compound	system	functional	remark	Zr 3d chemical shift relative to the same atom in the absence of the defect [eV]	contribution of initial-state effects to the zirconium 3d XPS shift compared with the same atom without the defect [eV]
amorphous Al2O3 with an amorphous ZrO2 overlayer	Zr atom (bonded to 6 O at 1.94 to 2.37 Å; 2.1 Å from the defect's centre; 0.4 Å into the amorphous ZrO2 from the interface) at an O vacancy (charge +2; 0.5 Å into the amorphous Al2O3 from the interface) in a stack	PBEsol ΔSCF on HSE06 geometries	atoms' shifts narrowly missed their lab check; one small model of the interface; includes a wider rearrangement of the stack; not converged with the cell's size	0.35	0.41